First-principles data

Calculations on an I_As center in luzonite Ga0.75Al0.25As (chemically ordered alloy) with DD-RSH-CAM (remark: a further charge may be stable) yield a highest stable charge of 2 e and a lowest stable charge of 0.00 e.

With HSE06, we obtain for interstitial H in GaAl3P4 (P-43m) (an ordered alloy) (remark: a lower state may be missing) a highest stable charge of 1 e and a lowest stable charge of -1 e.

Calculations on interstitial Fe in Ga3AlP4 (P-43m) (an ordered alloy) with r2SCAN with HSE06 band edges (remark: a lower state may be missing) yield a highest stable charge of 2 e and a lowest stable charge of 0.00 e.

With r2SCAN+rVV10 with HSE06 band edges, we obtain for C on Cd's site in Mg3CdTe4 (P-43m) (an ordered alloy) (remark: a further charge may be stable) a highest stable charge of 2 e and a lowest stable charge of -2 e.

Calculations on a S_As center in ordered In0.25Al0.75As (P-43m, #215) (chemically ordered alloy) with HSE06 (remark: a charge may not be stable; a further charge may be stable; this method missed its lab check) yield a highest stable charge of 1 e and a lowest stable charge of -1 e.

Calculations on a C_O center in β-Ga2O3 (C2/m, #12) (Wyckoff letter i, multiplicity 4, bonded to 3 Ga, mean bond length 1.87 Å) with DD-RSH-CAM (remark: a further charge may be stable) yield a highest stable charge of 6 e.

With r2SCAN with HSE06 band edges, we obtain for an Ar_i center in ordered Mg0.25Zn0.75Se (P-43m, #215) (chemically ordered alloy) (remark: the carriers may be the host's own; a lower state may be missing; the guest may have taken a host atom's site; a further charge may be stable) a highest stable charge of 2 e.

With HSE06, we obtain for vanadium (V, which isn't a vacancy) on Al's site in rhombohedral LaAlO3 (R-3c) (remark: this method missed its lab check) a highest stable charge of 2 e and a lowest stable charge of -1 e.

With DD-RSH-CAM, we obtain for a Co_Bi center in BiSbTe3 (P2/m, #10) (chemically ordered alloy) (remark: a further charge may be stable; this method missed its lab check) a highest stable charge of 0.00 e and a lowest stable charge of -1 e.

Calculations on Al on Ti's site in rutile TiO2 (P42/mnm) with r2SCAN with HSE06 band edges (remark: a further charge may be stable; this method missed its lab check) yield a highest stable charge of 1 e and a lowest stable charge of -1 e.

Calculations on a K_Dy center in Dy2O3 (Ia-3, #206) (8a site, CN = 6 (O), d_avg = 2.28 Å) with DD-RSH-CAM (remark: a further charge may be stable) yield a highest stable charge of 0.00 e and a lowest stable charge of -2 e.